SevenNet-0 (machine-learned potential) run on Ca2PbS6SrZn2 in No. 38 (remark: doubtful: the cell and its end members may not have kept one structure) finished: PbCaZnS3–SrCaZnS3 mixing energy (Cmcm endmembers as reference) = -0.189 meV/atom